r²SCAN predicts that the (1 1 0) surface plane of Mn2FeGe3 (Cmmm) (terminated by half a layer of MnGe over Ge) has a tensile surface stress τ averaged over in-plane directions of 0.7 N/m.

r2SCAN+rVV10 with HSE06 band edges predicts that Br_i in trigonal cesium bismuth bromide has a number of unpaired electrons per defect of charge +1 of 0.00, a number of unpaired electrons per defect of charge 0 of 1 and a number of unpaired electrons per defect of charge -1 of 0.00.

HSE gives the (211) surface of CsSH (I4/m) (ending in H over Cs2S2, H and H, from the bulk band edges) an electron affinity χ of 0.46 eV.

r2SCAN with HSE06 band edges predicts that S_Zn in Zn3SeS2 (Cc) (on the 4a site, fractional coordinates 0.02, 0.41, 0.01) has a number of unpaired electrons per defect of charge +2 of 0.00, a number of unpaired electrons per defect of charge +1 of 1, a number of unpaired electrons per defect of charge 0 of 0.00, a number of unpaired electrons per defect of charge -1 of 1 and a number of unpaired electrons per defect of charge -2 of 0.00.

r2SCAN with HSE06 band edges gives Ge_i in α-Ga4GeO8 (C2/m) (at the chemical potential limit most favorable to the defect) (remark: further charges may be stable) an E_form at the VBM (q = +4) of -8.43 eV, an E_form at the VBM (q = +2) of -3.87 eV and an E_form at the VBM (q = 0) of 3.81 eV.

r²SCAN gives the (010) surface of Ca2VN3 (C2/c) (ending in 2 Ca over 2 N) an E_surf of 0.95 J/m2.

HSE predicts that the (Bi_Si–Zn_Si) defect complex in diamond cubic silicon (Fd-3m) has a total magnetic moment in charge state 0 of 1 μ_B and a total magnetic moment in charge state -1 of 0 μ_B.

r²SCAN gives the (1 0 0) surface plane of Ni2CuAl3 (P4/mmm) (terminated by half a layer of Ni2Cu over 3 Al) an E_vac − EF of 4.57 eV.